formula & symmetry & functional & result \\
\hline
Sr₂NBr & R3̄m, #166 & r2SCAN shifted to the HSE06 gap & onset of direct absorption at 1 per μm 2.96 eV; calculated onset above band gap 0.07 eV; onset of direct absorption at 10 per μm 3.64 eV; direct absorption at 589 nm 0.00 per μm; efficiency of an ideal solar cell 0.5 μm thick by direct absorption 4.9 % \\
Ba4MgSn3O12 & Im-3m & r²SCAN & net magnetic moment 0.10 μB per atom \\
Fe₆MgGe₄ & R3̄m, #166 & r²SCAN & net magnetic moment 0.00 μB per atom \\
RhCuS₂ & P2₁/m, #11 & r²SCAN & elastic constant (C11) 151 GPa; elastic constant (C12) 60.0 GPa; elastic constant (C13) 78.5 GPa; elastic constant (C22) 146 GPa; elastic constant (C23) 75.9 GPa; elastic constant (C33) 264 GPa \\
AlRbSiO₄ & P6₃, #173 & r²SCAN & electrons per atom (filled shells, Rb 4p) 5.9; band centre from the valence band top (filled shells, Rb 4p) -8.62 eV; electrons per atom (filled shells, Al 3p) 0.7; band centre from the valence band top (filled shells, Al 3p) -3.69 eV; electrons per atom (filled shells, Si 3p) 0.9; band centre from the valence band top (filled shells, Si 3p) -4.01 eV \\
PdFe₄Cr & F4̄3m, #216 & r²SCAN & net magnetic moment 1.22 μB per atom \\
AlCo₆Ti & P4/mmm, #123 & r²SCAN & interband ε2 (3 eV) 17; interband ε2 (5 eV) 8.0 \\
ThCuLiS₃ & Cmcm, #63 & r²SCAN & electron density of states mass 1.5 m_e; effective density of conduction states at 300 K 4.8e+19 per cm³; distance to the next conduction band 0.00 eV; hole mass 1.5 m_e; hole density of states mass 2.3 m_e; effective density of valence states at 300 K 8.5e+19 per cm³ \\